Computed values

Ba6Bi3O (barium bismuth oxide) (space group No. 36), (221) face, outermost layer Ba, subsurface Ba and 2 Ba and, on the other side, outermost layer Ba, subsurface 2 Ba by r²SCAN+rVV10 → avg. surface energy γs 0.43 J/m2, mean surface stress (fxx + fyy)/2 (tension positive) 0.5 N/m